{"compound": "LaScO3", "space_group": "P63/mmc", "method": "DFT-PBEsol", "low-frequency dielectric constant": 20, "experiment": "LaScO3 (Pnma): static permittivity = 30 (298 K)"}
{"compound": "cubic ZrPtSi", "space_group": "F-43m", "method": "HSE03", "theoretical minimum direct band gap [eV]": 2.297}